## Eu1 Ir1 Si3 (space group I4mm)
r²SCAN results
electronic density of states at the Fermi level N(EF): 0.45 per eV per atom

## FrTlSb (space group C2/m)
r²SCAN+rVV10 results
conduction-band density-of-states effective mass: 1.0 m0
conduction-band effective DOS at 300 K: 2.5e+19 per cm³
spacing of the two lowest CBs: 0.22 eV
mh*: 0.44 m0
valence band DOS mass: 2.0 m0
effective valence band density of states (300 K): 7e+19 per cm³

## As2 Ca1 U1 (space group R-3m)
r²SCAN+rVV10 results
average electron effective mass: 1.80 m0

## Br1 Cl1 Ni2 Se2 (space group Pmm2)
r²SCAN+rVV10 results
Fermi-level DOS projected onto Ni 3d orbitals (per eV per Ni atom): 0.38
Fermi-level DOS projected onto Se 4p orbitals (per eV per Se atom): 0.48
Fermi-level DOS projected onto Br 4p orbitals (per eV per Br atom): 0.17
Fermi-level DOS projected onto Cl 3p orbitals (per eV per Cl atom): 0.15

## Li1 Na2 Np1 O4 (space group P2/m)
r²SCAN results
conduction-band density-of-states effective mass: 18 m0
conduction-band effective DOS at 300 K: 2e+21 per cm³
separation between the lowest conduction band and the next one of the same spin: 0.12 eV
ΔE from CBM to opposite-spin CBM: 0.46 eV
mh*: 21 m0
valence band DOS mass: 18 m0

## Cs2 F12 Ni3 Pd1 (space group R-3m)
r²SCAN+U results
width of the fully spin-polarized energy window below the VBM: 0.23 eV
opposite-spin CBM relative to the overall CBM: 0.02 eV

## MgV2O4 (space group P1)
r²SCAN+U results
B/G: 2.54
longitudinal speed of sound: 8.00 km s⁻¹
sound velocity vT (shear mode): 4.06 km s⁻¹
average speed of sound: 4.55 km s⁻¹
Debye temp.: 615 K
glass limit of κ_lat: 1.8 W m-1 K-1

## As8 Au1 Pt3 (space group R-3)
r²SCAN results
C15: 2.8 GPa

## Al1 B1 H3 Na1 O10 P2 (space group C2/c)
r²SCAN results
Vzz at the Na nucleus: 0.47 ×10²¹ V/m²
electric field gradient asymmetry η at the sodium nucleus: 0.40
Na quadrupolar coupling magnitude: 1.19 MHz
max. NQR freq. (Na): 0.609 MHz
Vzz at the Al nucleus: -0.88 ×10²¹ V/m²
electric field gradient asymmetry η at the aluminum nucleus: 0.54

## Co2 Ir1 Si1 (space group F-43m)
r²SCAN results
optical absorption per unit volume of a small spherical particle in water between 400 and 700 nm: 12 μm²/μm³
optical absorption per unit volume of a small spherical particle in water between 700 and 1350 nm: 7.7 μm²/μm³

## Ag1 F8 Hg2 Y1 (space group I422)
r²SCAN results
average volume of silver atoms by Bader partitioning: 18.5 Å³
average volume of yttrium atoms by Bader partitioning: 12.0 Å³
average volume of mercury atoms by Bader partitioning: 17.7 Å³
average volume of fluorine atoms by Bader partitioning: 13.3 Å³

## Co1 Ni1 Pd6 (space group P4/mmm)
r²SCAN results
unscreened Drude plasma frequency ħω_p: 5.95 eV
unscreened plasma energy (minimum over polarisation directions): 5.84 eV
energy of the lowest-lying plasmon: 7.72 eV
localized surface plasmon resonance quality factor −ε1/ε2 at 633 nm: 0.77
total solar absorptance of an opaque surface: 27 %
fraction of daylight transmitted by a 10-nm-thick film: 22 %